[GFN1-xTB (tight binding)] In₂Al₂NP₃ [#25], uniaxially strained by +1.5% along [010]: lowest optical phonon frequency at Γ (imaginary shown as negative) = 56.88 1/cm
[PBEsol+SOC] Rb₃ClBr₂ [#164] (remark: without LO-TO splitting): highest Γ-point phonon frequency = 134 1/cm